NiPd2CuAu4 (space group P4/mmm); GGA-PBEsol; G: 41 GPa; modulus of elasticity in tension: 115 GPa
Mg3Au2Al5 (space group P21/m); r²SCAN; volume: 18.4 Å3/atom
Au2Ga2SiO4 (space group R-3); r²SCAN; magnetization M: 0.00 μB/atom
Li5InTe4 (space group P-42m); r²SCAN+rVV10; enthalpy of formation: -0.93 eV atom⁻¹
PdSb4V3 (space group #63), double counting: fixed, bands: r2scan, kelvin: 600; r²SCAN+DMFT at 600 K with a fixed double counting, paramagnetic; paramagnetic DMFT band gap: 0.0 eV; max. long-lived local moment mz (DMFT, PM phase): 1.39 μB; maximum instantaneous local moment along a single axis (DMFT): 2.29 μB
BiCl8Sb (space group #3); HSE; calculated minimum direct energy gap: 2.48 eV
FeGaMg (space group #63); r²SCAN; volume: 15.4 Å3/atom
Fe6Mn2Ta(21-31) (space group #148); r²SCAN; surface formation energy: 2.37 J/m2
Ge3La3Sc (space group #64); r²SCAN; enthalpy of formation: -0.91 eV atom⁻¹
O6Pb2Ti (space group #136), wavelength: 450, thickness: 1000, diameter: 30, bias: 2, gap: HSE06, bands: semilocal; AMSET (on r²SCAN+U's bands); photodiode electron mobility μn: 215.2 cm² V⁻¹ s⁻¹; μh (photodiode): 13.6 cm² V⁻¹ s⁻¹
Ba3Co4N4Na (space group #28); r²SCAN; maximum on-site magnetic moment: 1.66 μB; saturation magnetic polarisation Js: 0.00 T
Mn3TiVZr(21-30) (space group #186), ISPIN = 1; GGA-PBEsol; workfunction: 4.06 eV
Ni3Sc3Y2 (space group #164); r²SCAN; volumetric mass density: 4.99 g/cm3; ΔE vs. competing phases: 122 meV per atom; cohesive energy: 4.51 eV atom⁻¹; total DOS at the Fermi energy: 0.77 per eV per atom
HfS2 (space group #166); r²SCAN+rVV10; calculated minimum direct energy gap: 2.32 eV
chalcopyrite As2CdSi, light: lamp, lifetime: 1, gap: G0W0, bands: semilocal; a photovoltaic cell's simulation (drift-diffusion, with G0W0's gap and AMSET on r²SCAN's bands); power conversion efficiency under lamp illumination: 21.4 %; PV cell open circuit voltage under lamp irradiation: 0.61 V; short-circuit responsivity under the lamp spectrum: 471 mA/W; PV cell fill factor in lamplight: 74 %
Mn3Sb8 (space group #15); r²SCAN; magnetization M: 1.00 μB/atom